Simulation summary

α-quartz SiO2 (space group P3221), Mg on Si's site next to interstitial Li, charge 0, spin 1/2, about C1 symmetry, nucleus: Si with 4 O at 1.60 to 1.63 Å, 3.32 Å from the atom with the most spin / r2SCAN on HSE06 geometries (remark: the isotropic part lacks core polarization) / isotropic hyperfine interaction with the ²⁹Si nucleus 1.40 MHz / ²⁹Si dipolar hyperfine coupling T (A∥ = a$_{iso}$ + 2T) -0.41 MHz
clean MgO(100) surface, F atom (bonded to 5 Mg of the surface) of reacted hexafluorobutadiene (split into C4F5 (on Mg and O) and F (on Mg)), adsorbate coverage of 0.71 per nm² / PBEsol ΔSCF on r2SCAN+rVV10 geometries (remark: its lab check passed, but had no case like this; other products may be lower) / binding energy E$_b$ of the fluorine 1s level with respect to the vacuum level of the surface without adsorbates (calibrated to one measured line) 690.25 eV
baddeleyite (ZrO$_2$), strontium–niobium complex ($\mathrm{Sr_{Zr}}$–$\mathrm{Nb_{Zr}}$), charge -2, spin 1/2, about C1 symmetry, nucleus: Zr with 7 O at 1.99 to 2.31 Å, 3.92 Å from the atom with the most spin / PBEsol on HSE06 geometries (remark: hardly checked against measurements for such a metal; the isotropic part lacks core polarization) / ⁹¹Zr anisotropic hyperfine coupling constant b (A∥ = a + 2b) 1.47 MHz
AlCl3F/D0_23-ZrAl3(110) (Al-terminated) / rev-vdW-DF2 (remark: this method missed its lab check; some starts fell apart, so it may be short-lived) / E$_f$ (vs. Al(s), HCl(g), HF(g), H$_2$(g)) -6.93 eV
a-InGaZnO (In:Ga:Zn = 3:1:1), In atom (bonded to 6 O; to 5 O without the defect; 2.70 Å from the defect) at interstitial H (charge -1; as a hydroxyl; nearest metals Zn at 2.5 Å, Ga at 2.7 Å, In at 2.7 Å, Zn at 2.7 Å and In at 2.9 Å) / HSE06 on r2SCAN geometries (remark: such values missed their lab check, which had only other elements; a learned potential made the glass; it may ionize in a larger cell; metals trap two of the electrons, and in HSE06 such forms are almost never as stable as charge +1) / ¹¹⁵In NQCC (C_Q) 130 MHz
beta-Ga$_2$O$_3$, selenium atom occupying an oxygen lattice site ($\mathrm{Se_{O}}$), O site in a shell of 4 Ga, mean radius 2.01 Å, charge states +6 and +5 with net moments of 0 μB and 1 μB respectively / DD-r2SCAN + one-dimensional multiphonon theory with HSE06 coupling (remark: it has rearranged away from the named sites; one charge is never the lowest (negative U); an unsure charge correction; from an extrapolated curve; other routes probably dominate; such values missed their lab check badly, and real capture can be far faster) / direct MPE electron capture cross section at room temperature (initial charge +6) 9.7e-18 cm²
MoSi$_2$ (space group I4/mmm, no. 139), (001) cleavage with Ir replacing Mo atoms at the fracture plane, C11b structure, 2.44 Ir per nm² or 1 per 4 primitive cells of the plane, charge-neutral cell, cleaved between atomic planes 1.33 Å apart, Si-terminated on both sides / RPBE on rescaled r2SCAN geometries (remark: not checked against measurements) / change in relaxed cleavage energy per iridium atom (energy of segregation from the crystal to the cleaved surface, negative means embrittlement) -1.34 eV / relative change in relaxed work of separation with respect to the pure crystal -11.8 % / relaxed work of separation W$_{sep}$ (both surfaces combined) 3.83 J m-2
perovskite BaZrO3 with 2 N for O and 1 O vacancy in 8 formula units, lowest arrangement found, stress-free, space group Pm, pseudocubic axes a ≤ b ≤ c / PBEsol on r2SCAN+rVV10 geometries (remark: not checked against measurements) / mean Ba Born charge Z* parallel to a 2.72 e / mean barium dynamical effective charge along the b axis 2.65 e / ⟨Z*$_{cc}$⟩ of Ba 2.80 e / mean Zr Born charge Z* parallel to a 5.84 e / mean zirconium dynamical effective charge along the b axis 6.05 e / ⟨Z*$_{cc}$⟩ of Zr 5.46 e
amorphous In-Ga-O with In:Ga = 1:2, O atom (bonded to 3 Ga; 2.37 Å from the defect) at an O vacancy (charge 0; the missing O was bonded to 3 Ga; nearest metals Ga at 1.4 Å, Ga at 1.6 Å, Ga at 2.3 Å, In at 3.2 Å and In at 3.7 Å) / LAK on r2SCAN geometries (remark: such values missed their lab check; a learned potential made the glass; includes a lasting rearrangement of the glass) / ¹⁷O quadrupole coupling C_Q (eQV_zz/h) 5.12 MHz
the reaction Mo(N(CH3)2)4* + H* → Mo(N(CH3)2)3* + HN(CH3)2* on Mo(321) / harmonic transition-state theory on r2SCAN+rVV10//rev-vdW-DF2 (remark: the same calculation in rev-vdW-DF2 missed its lab check on barriers; the barrier may be far too high, as the path may not begin at the reactant's lowest pose; only an estimate, as no saddle converged) / log10 of the forward rate constant in s⁻¹ at 200 °C, per site at unit coverages 1.8 / log10 of the forward rate constant in s⁻¹ at 300 °C, per site at unit coverages 3.8 / log10 of the forward rate constant in s⁻¹ at 400 °C, per site at unit coverages 5.2 / log10(k$_{rev}$/s⁻¹) at 300 °C, per site at unit coverages -5.2
hydroxylated α-Al$_2$O$_3$(0001) surface bearing 15.3 bridging OH per nm², reaction O-H* + AlMe2Cl → O-AlMe2* + HCl (first ligand exchange), 1.37 nm² supercell / r2SCAN+rVV10 (remark: the saddle may be that of another motion) / zero-point energy correction to the activation barrier from the adsorbed state -0.14 eV / zero-point energy correction to the transition-state energy relative to the separated reactants -0.06 eV
the gas-phase ion-pair formation e⁻ + In(OH)(Me-amd)2 → In(OH)(Me-amd)⁺ + Me-amd⁻ + e⁻, Me-amd: N,N'-dimethylacetamidinato / r2SCAN-D4//ωB97X-D3(BJ) (remark: not checked against measurements) / reaction threshold energy from thermochemistry at 0 K 7.70 eV
single In atom on freestanding 1H-WSe$_2$ monolayer with an Se divacancy formed by removing the top and bottom Se atoms of one column / RPBE on r2SCAN+rVV10 geometries (remark: the same calculation in r2SCAN+rVV10 missed its lab check; the saddle is unconfirmed) / energy at the top of the pass-through path measured from the adatom state on the pristine monolayer 2.46 eV
diamond (C), substitutional lithium ($\mathrm{Li_{C}}$), overall spin moment 2 μB when the defect charge is -1, 1 μB when it is -2 / DD-r2SCAN / double acceptor level (-/2-) above E$_v$ 3.44 eV / double acceptor level (-/2-) below E$_c$ 2.15 eV
a bilayer of GaSe-type In2SeTe (Se-In-In-Te from the bottom) in AbbA CbbC stacking, sites lettered from the bottom, anions in capitals / HSE06-D3(BJ) on r2SCAN+rVV10 geometries (remark: not checked against measurements; sensitive to the layer spacing, which this method didn't relax) / ΔE relative to AbbA BaaB stacking -14.74 meV per unit cell
NiSi$_2$ (space group Fm$\bar{3}$m, no. 225) / optB86b-vdW on r2SCAN geometries / E$_f$ -0.33 eV atom⁻¹ [measured: formation enthalpy = -20.85 kcal/mol (298 K)]